Crystal & System & Method & Remark & Adsorption energy (negative if bound) [eV] \\
\hline
SiHMe3 adsorbed on Si0.5Ge0.5(100)-(2×1), with one Cl on each dimer atom & coverage 0.82 per nm², intact & rev-vdW-DF2//r2SCAN+rVV10 & not checked against measurements; one random arrangement of the alloy & -0.25 \\